We ran ωB97X-D3(BJ) on the gas-phase ligand exchange Ta((CH3)3CN)(N(CH3)2)3 + SiH2Cl2 → TaH((CH3)3CN)(N(CH3)2)2 + SiHCl2N(CH3)2 and found that its r(Ta–H) for the bond formed in the first product is 1.82 Å, its Ta-H Mayer BO (bond formed, product 1) is 0.98, its Hirshfeld charge of Ta in the first product is 0.59 e, its newly formed Si–N bond distance in product 2 is 1.69 Å, its Mayer bond order (MBO) of the newly formed Si–N bond in the second product is 1.24 and its Hirshfeld charge on Si in the second product is 0.37 e.